[TPSSh] H4NF (space group P63mc), at 3 GPa: theoretical smallest direct gap = 8.029 eV